Simulation summary

r²SCAN predicts that AgSn2(PO4)3 in R-3c has a field gradient Vzz (Ag) of -5.59 ×10²¹ V/m², a field gradient's asymmetry (Ag) of 0.00, a field gradient Vzz (Sn) of -0.23 ×10²¹ V/m², a field gradient's asymmetry (Sn) of 0.00, a field gradient Vzz (P) of 0.61 ×10²¹ V/m² and a field gradient's asymmetry (P) of 0.21.